Computed values

Q: What does r²SCAN+rVV10 give for a surface Ru atom (bonded to 6 Al and 4 Ru, and to C of the adsorbate; 0.1 Å above the adsorbate-free surface's top heavy atom; one of 2 alike) beside intact adsorbed CoCp(CO)2 on clean (110) surface of RuAl (adsorbed at an areal density of 1.00/nm²)?
A: The d$_{min}$(Ru–Al) is 2.58 Å, the maximum Ru–Al bond length is 2.71 Å, the smallest bonded Ru–Ru distance is 2.94 Å, the length of the longest ruthenium–ruthenium bond is 3.06 Å and the d(Ru–C_ads) is 1.97 Å.